{"formula": "a free-standing (-111) film of 6 cation layers cut from monoclinic (P21/c) Hf0.5Zr0.5O2", "case": "Hf and Zr in alternate planes, 2×1 cell, bare, doped with 2 La for Hf and 1 O vacancy per 88 Å² cell, dopants in the second cation layer", "xc": "one-shot HSE06 on r²SCAN+rVV10 orbitals and geometries", "remark": "not checked against measurements", "solution energy (hexagonal La₂O₃ consumed, monoclinic HfO₂ formed) [eV per La]": 0.901}
{"formula": "isolated slab with 6 metal-atom layers built from bulk P21/c ZrO₂ in the (111) orientation", "case": "bare, doped with 2 La for Zr and 1 O vacancy per 49 Å² cell, dopants in the second cation layer", "xc": "r²SCAN on r²SCAN+rVV10 geometries", "remark": "not checked against measurements", "solution energy (hexagonal La₂O₃ consumed, monoclinic ZrO₂ formed) [eV per La]": 0.093, "change in the vacuum level difference across the slab relative to the undoped slab (surface closer to the dopants minus surface farther away) [eV]": -0.65}
{"formula": "isolated slab with 6 metal-atom layers built from bulk P21/c HfO₂ in the (001) orientation", "case": "2×1 cell, bare, doped with 1 La for Hf and 1 F for O per 53 Å² cell, dopants in the outermost cation layer", "xc": "r²SCAN+rVV10", "remark": "not checked against measurements", "E_sol(La), hexagonal La₂O₃ and HF consumed, monoclinic HfO₂ and H₂O released [eV per La]": -3.016, "change in the vacuum level difference across the slab relative to the undoped slab (surface closer to the dopants minus surface farther away) [eV]": -1.04}